Simulation summary

CaVI4 (#10) / r2SCAN+D3(BJ) / magnetization M 0.50 μB per atom
TiTa2NbS8 (#10) / DFT (LDA) / DOS within ~0.4 eV of EF 0.490 states/eV per atom
Cu4Mg2SiGeS8 (Amm2) / SevenNet-l3i5 (machine-learned potential) / lowest zone-center optical phonon frequency (negative if imaginary) 53.83 1/cm
BaAg2As2 (#139) / hybrid DFT (HSE06) / DOS within ~0.2 eV of EF 0.237 states/eV per atom